Computed values

Compound	Symmetry	System	Functional	Result
AlCu	-	(10-10) slab, about 7 Å thick ({211} on the underlying cubic axes), with Ag for the outermost Cu	PBEsol	mean nearest-neighbor separation 2.499 Å; thickness between the outermost atoms 6.990 Å; d_NN between a substituted site and the rest of the film 2.585 Å
trigonal ordered CdS0.5Se0.5	#156	(11-20) slab, 6.4 Å film	PBE	mean nearest-neighbor separation 2.538 Å; film thickness t from the outermost nuclear positions 4.716 Å; separation of the closest pair of atoms 2.472 Å
WMoSi4	Cmmm	(010) surface, 11.7 Å film	PBEsol	mean nearest-neighbor separation 2.550 Å; film thickness t from the outermost nuclear positions 10.25 Å; separation of the closest pair of atoms 2.507 Å
gamma-TiAl	P4/mmm	(110) surface, 5.9 Å film	PBEsol	mean nearest-neighbor separation 2.767 Å; film thickness t from the outermost nuclear positions 3.918 Å; separation of the closest pair of atoms 2.752 Å